DFT results

Task: estimate the RPA@r2SCAN result for IrTeF [P3m1, No. 156].
Answer: formation energy per atom -0.58 eV per atom

Task: estimate the PET-MAD-S 1.6 (machine-learned potential) result for BaPbAs [P21/m, No. 11].
Answer: formation energy per atom -0.77 eV per atom

Task: estimate the MACE-MPA-0 (machine-learned potential) result for Sr2TiBiSe6 [R-3].
Answer: formation energy per atom -1.09 eV per atom

Q: What does RPA@r2SCAN give for RbLiSiF6 [P312, No. 149]?
A: The formation energy per atom is -3.35 eV per atom.